DFT results

Rh2ZnGa (space group Fm-3m), (110) surface by DFT (r2SCAN) → E_vac − EF 4.75 eV